First-principles data

| formula | symmetry | method | remark | volume [Å³/atom] |
|---|---|---|---|---|
| intermetallic Au2AgZn | P4/mmm, no. 123 | GGA-PBEsol | - | 16.1 |
| Heusler MnRu2Sn | - | r²SCAN | not the ground state | 14.9 |
| intermetallic Hf2IrGa3 | R-3m, no. 166 | r²SCAN | - | 16.4 |
| calcium zinc germanide (CaZn3Ge2) | C2/m, no. 12 | PET-OMAD-S (machine-learned potential) | - | 18.2 |